Computed values

r²SCAN gives the GaSc₄S₃(202̄3) surface in P6₃/mmc, no. 194 a surface energy per unit area of 1.01 J/m2.